| Crystal | System | Method | Remark | Result |
|---|---|---|---|---|
| SiMe3(NMe2) adsorbed on fluorinated wurtzite ZnO(0001), with 5.6 bridging F per nm² | coverage 0.92 × 10¹⁴ cm⁻², molecular state | RPBE-D3//r²SCAN+rVV10 | not checked against measurements; the slab has an unscreened polarization field; a bond of the surface opens | adsorption energy (negative if bound) -1.53 eV |
| H₂O/Ir(211) precovered with hfac at a density of 1.6 nm⁻² | 1.82 nm² cell, hfac: hexafluoroacetylacetonate | rev-vdW-DF2 | this method missed its lab check on clean surfaces | adsorption energy E_ads (negative = bound) -1.14 eV |
| pyridine adsorbed on α-quartz SiO2(0001) with 9.7 F per nm² | coverage 0.70 per nm², intact | HSE06-D3//r²SCAN+rVV10 | not checked against measurements | adsorption energy (negative if bound) -0.69 eV |
| SiCl₄ adsorbate on a C54-type TiSi₂(111) slab with Si termination and 8.8 preadsorbed CH₃ per nm² | supercell area of 1.36 nm² | r²SCAN+rVV10//rev-vdW-DF2 | the same calculation in rev-vdW-DF2 missed its lab check on clean surfaces; the surface itself rearranges; may include a further rebuilding of the surface | adsorption energy E_ads (negative = bound) -0.37 eV; coverage-induced change in adsorption energy from the clean surface (positive if weaker) 0.02 eV |
| dicobalt hexacarbonyl tert-butylacetylene adsorbed on bare rutile SnO2(110) | coverage 0.78 per nm², intact | r²SCAN+rVV10 | not checked against measurements; depends on the slab's thickness | adsorption energy (negative if bound) -1.57 eV |
| WF₆ on fluorinated α-Al₂O₃(0001), terminal F density 5.1 nm⁻², bridging F density 5.1 nm⁻² | coverage 0.73 × 10¹⁴ cm⁻², molecular state | rev-vdW-DF2//r²SCAN+rVV10 | not checked against measurements | adsorption energy (negative if bound) -0.36 eV |
| Al(CH₃)₂I adsorbed on Al/Cu-terminated η2-CuAl(001) (axes b < c < a) | - | rev-vdW-DF2 | this method missed its lab check | adsorption energy E_ads (negative = bound) -1.74 eV; formation energy w.r.t. Al(s) + CH₄(g) + HI(g) + H₂(g) -1.47 eV |
| CH₃NH₂ on Si-terminated Mo₅Si₃(110) | - | optB88-vdW//rev-vdW-DF2 | the same calculation in rev-vdW-DF2 missed its lab check | adsorption energy E_ads (negative = bound) -1.11 eV; formation energy w.r.t. CH₄(g) + NH₃(g) + H₂(g) -0.08 eV |
| H₂O* on Al/Rh-terminated RhAl(110) precovered with 6.9 Al(CH₃)/nm² | supercell area of 1.01 nm² | RPBE//rev-vdW-DF2 | the same calculation in rev-vdW-DF2 missed its lab check on clean surfaces | adsorption energy E_ads (negative = bound) 0.00 eV |
| SiH2(NHtBu)2 adsorbed on a free monolayer of WS2 | coverage 0.72 × 10¹⁴ cm⁻², molecular state | HSE06-D3//r²SCAN+rVV10 | not checked against measurements | adsorption energy (negative if bound) -0.97 eV |
| AlMe2(OiPr) adsorbed on bare In0.5Ga0.5As(110) | coverage 0.51 per nm², intact | ωB97M-V//r²SCAN+rVV10 | the same calculation in r2SCAN+rVV10 missed its lab check; the alloy is an ordered stand-in; counts from the monomer, though the vapour can be largely dimers | adsorption energy (negative if bound) -1.91 eV |
| Ru(tmm)(CO)3 adsorbed on Ru(10-15) precovered with 11.8 H per nm² | 1.69 nm² cell, tmm: trimethylenemethane | rev-vdW-DF2 | this method missed its lab check on clean surfaces; a ligand is bound by another atom than usual | adsorption energy E_ads (negative = bound) -3.48 eV |
| Si3H8 adsorbed on Si-terminated PtSi(011) (axes b < a < c) precovered with 3.8 CH2CHCH2 per nm² | supercell area of 1.58 nm² | RPBE//rev-vdW-DF2 | the same calculation in rev-vdW-DF2 missed its lab check on clean surfaces | adsorption energy E_ads (negative = bound) 0.31 eV; coverage-induced change in adsorption energy from the clean surface (positive if weaker) 0.01 eV |
| Co(tmeda)Cl2 adsorbed on Si-terminated CoSi2(111) | tmeda: tetramethylethylenediamine | rev-vdW-DF2 | this method missed its lab check; some starts fell apart, so it may be short-lived | adsorption energy E_ads (negative = bound) -2.35 eV; formation energy (reference states: Co(s), CH₄(g), NH₃(g), HCl(g), H₂(g)) 2.80 eV |
| Al(CH₃)₃(ads) on Mo(110) with an initial acetylacetonate coverage of 2.3 per nm² | 1.75 nm² cell, acac: acetylacetonate | optB88-vdW//rev-vdW-DF2 | the same calculation in rev-vdW-DF2 missed its lab check on clean surfaces; the layer has a lower arrangement that the search missed | adsorption energy E_ads (negative = bound) -0.93 eV |
| C₆H₆(ads) on the mixed Mo–Si termination of tetragonal MoSi₂(110) | - | rev-vdW-DF2 | this method missed its lab check | adsorption energy E_ads (negative = bound) -0.77 eV; energy of formation from CH₄(g) and H₂(g) 5.59 eV |